Computed values

Crystal & Symmetry & Functional & E_f [eV/atom] \\
\hline
Co2InP & Pmmn, No. 59 & DFT-r2SCAN & -0.31 \\
RhAsSe & Pca21, No. 29 & r²SCAN+rVV10 & -0.69 \\
LuScAl2O6 & Pmc21, No. 26 & r²SCANh & -3.61 \\
ScNiZnAl & F-43m, No. 216 & DFT-r2SCAN & -0.50 \\
BiIn7Sb2Te6 & C2, No. 5 & DFT-r2SCAN & -0.36 \\
WB6O12 & R-3, No. 148 & DFT-r2SCAN & -2.44 \\
Ge3Ir2S3 & R-3, No. 148 & r²SCAN+rVV10 & -0.50 \\
Ba2WO5 & P4mm, No. 99 & DFT-r2SCAN & -2.86 \\
GeSiAs2 & P3m1, No. 156 & r²SCAN+D4 & -0.06 \\
Hf2Ir5Be2In & P4/mbm, No. 127 & DFT-r2SCAN & -0.83 \\
Na2BeSi5 & I-42d & DFT-r2SCAN & 0.04 \\
Ag3Ir5S9 & C2/m, No. 12 & DFT-HSE06 & -0.46 \\